Computed values

Task: estimate the r2SCAN result for CuVF6 [P-1].
Answer: elastic constant C45 -2.1 GPa, elastic constant C46 7.1 GPa and elastic constant C56 -25.5 GPa

Q: What does r2SCAN give for CrSi₄W [C2/m, #12]?
A: The elastic constant C46 is 8.2 GPa.